Calculated properties

Calculations on Hg₂CdTe₂S (Cmc2₁) with r2SCAN+rVV10 yield a stiffness coefficient c11 of 68.0 GPa, a stiffness coefficient c12 of 41.6 GPa, a stiffness coefficient c13 of 33.5 GPa, a stiffness coefficient c22 of 65.4 GPa, a stiffness coefficient c23 of 33.9 GPa and a stiffness coefficient c33 of 82.3 GPa.
With DFT-r2SCAN, we obtain for Ag9GaAl2 (P4/mmm) an imaginary part of the interband dielectric function at 0.5 eV of 33, an imaginary part of the interband dielectric function at 0.75 eV of 33, an imaginary part of the interband dielectric function at 1 eV of 14, an imaginary part of the interband dielectric function at 1.25 eV of 12, an imaginary part of the interband dielectric function at 1.5 eV of 13 and an imaginary part of the interband dielectric function at 2 eV of 7.6.
Calculations on Cs4ReO5 (I4) with r2SCAN+rVV10 yield a mean atomic volume of 22.6 Å³ per atom.
With r2SCAN+rVV10, we obtain for Ga₃AsTe₂Se (Cm) a 4s-projected electron count per Ga site in the occupied bands of 1.1, an occupied Ga 4s band center relative to the valence band maximum of -7.19 eV, a 4p-projected electron count per Ga site in the occupied bands of 1.9, a 4s-projected electron count per As site in the occupied bands of 1.5, an occupied As 4s band center relative to the valence band maximum of -11.16 eV and a 4p-projected electron count per As site in the occupied bands of 3.6.
Calculations on dyscrasite (Ag₃Sb) (Pmm2) with DFT-r2SCAN yield a CIE 1976 lightness of 84, a CIE a* of -1, a yellowness (b*) of 4 and a chroma (C*ab) of 4.
Calculations on SrAg₂O₄ (I4₁/a) with DFT-r2SCAN yield a band gap pressure coefficient of 12.2 meV/GPa, a calculated change in band gap per unit volumetric strain of -1.20 eV, a calculated direct band gap deformation potential ∂Eg,dir/∂ln V of -1.72 eV and a bulk modulus (K) of 98.8 GPa.
With r2SCAN+rVV10, we obtain for AgZnCl3 (C2/c) a 4d-projected electron count per Ag site in the occupied bands of 9.9, an occupied Ag 4d band center relative to the valence band maximum of -1.64 eV, a 3d-projected electron count per Zn site in the occupied bands of 10, an occupied Zn 3d band center relative to the valence band maximum of -6.25 eV, a 3p-projected electron count per Cl site in the occupied bands of 5.6 and an occupied Cl 3p band center relative to the valence band maximum of -2.96 eV.
With r2SCAN shifted to the HSE06 gap, we obtain for Ho₃CuGeS₇ (P6₃) a no(589 nm) of 2.78 and an index of refraction along c at a wavelength of 589 nm of 2.71.